With optPBE-vdW, we obtain for Mg2ZrSO3 in Cm an enthalpy of formation of -2.76 eV per atom.
Calculations on InAl2N3 in Imm2 (+1% biaxial strain in the (010) plane) with hybrid DFT (HSE06) yield a calculated lowest direct band-gap energy E_dir of 2.978 eV.
Calculations on Mg3AlGaSe6 in R3m with BLYP yield a calculated band-gap energy of 0.00 eV.
With rev-vdW-DF2, we obtain for HfSnSe₂Te₂ in P3̄m1 an electronic density of states near the Fermi level (within about 0.2 eV) of 0.178 states/eV per atom, a G_VRH of 17.82 GPa, a VRH Young's modulus of 44.93 GPa, an elastic stiffness c11 of 85.92 GPa, an elastic stiffness c12 of 24.43 GPa and an elastic stiffness c13 of 14.69 GPa.